Calculated properties

When Nb1 Rh1 (P2/m) (at 12 GPa) is calculated with r²SCAN, the length of lattice vector a is 4.787 angstrom, the cell parameter along the b axis is 2.794 angstrom, the lattice constant c is 6.901 angstrom, the D_calc is 10.87 g cm⁻³, the mean nearest-neighbour distance is 2.703 angstrom and the shortest Rh nearest-neighbour distance is 2.695 angstrom.
When Ca1 H6 Mg2 (P4/mmm) (+1.6% biaxial strain in the (110) plane) is calculated with r²SCAN (remark: without LO-TO splitting), the highest optical phonon frequency at Γ is 1685 cm⁻¹.
When Hg1 Mn4 S2 Te3 (R3m) is calculated with r²SCAN (remark: not the ground state), the magnetization M is 2.00 μ_B/atom.
When Ru1 Ti2 (I4/mmm) is calculated with HSE06, the calculated band-gap energy is 0.00 eV.